First-principles data

1. Ba3MnSb2O9 (C2/c), at 300 K: r2SCAN+U lattice thermal conductivity 1.7 W/(m K), isotopically pure lattice thermal conductivity 1.7 W/(m K), lattice thermal conductivity in 100 nm grains 1.6 W/(m K), lattice thermal diffusivity 0.75 mm²/s, isochoric heat capacity 2.30 MJ/(m³ K), heat capacity weighted anharmonic linewidth percent of frequency 3.5
2. RuCa<sub>6</sub>N<sub>5</sub> (Cmcm): r2SCAN and HSE06 strongest infrared line 601 cm-1, strongest infrared line's intensity 3060 km/mol, total infrared intensity 12136 km/mol, highest polar longitudinal frequency 789 cm-1